Simulation summary

When C4H10Cl2N10Zn (C2/c, No. 15) (ε_biax = +3.6% in the (001) plane, all other strains zero) is calculated with rVV10, the elastic strain energy is 2.550 meV per atom and the avg. in-plane stress (+ = tension) is 0.931 GPa.

When PdPtCu4Zn6 (I4/mmm) is calculated with PET-OMat-S (machine-learned potential), the atomic volume is 13.5 Å³ per atom.